Computed values

With WC, we obtain for HgZn3Te3S [Cm] a calculated band gap of 0.53 eV.